{"compound": "SnCa6SiN2", "space_group": "Fm-3m, #225", "method": "r2SCAN", "electronic density of states near the Fermi level (within about 0.2 eV) [states/eV per atom]": 0.752, "GH [GPa]": 39.69, "Young's modulus E in the Hill approximation [GPa]": 97.59, "elastic constant C11 [GPa]": 101.4, "elastic constant C12 [GPa]": 39.43, "elastic constant C44 [GPa]": 46.86}
{"compound": "AlYLu2O6", "space_group": "I4/m, #87", "method": "SevenNet-0 (machine-learned potential)", "remark": "without LO-TO splitting", "highest-frequency Γ mode without LO–TO splitting [cm⁻¹]": 826}